First-principles data

Crystal & Symmetry & System & Theory & Remark & Smallest-magnitude principal value of the ⁵¹V hyperfine tensor [MHz] & A(⁵¹V) principal value (second largest in magnitude) [MHz] & Largest-magnitude principal value of the ⁵¹V hyperfine tensor [MHz] & Isotropic hyperfine coupling of vanadium-51 due to core polarisation [MHz] \\
\hline
4H-SiC & P63mc & Be on Si's site next to vanadium (V, which isn't a vacancy) on Si's site, 4H polytype, charge -2, spin 1/2, on the hexagonal site of Si and the quasi-cubic site of Si, about Cs symmetry, nucleus: V with 4 C at 1.85 to 2.09 Å, part of the defect and with the most spin & HSE06 & transition-metal guests' couplings missed their lab check; the orbital term is left out, and may be large & 2.59 & 7.66 & -276 & -258 \\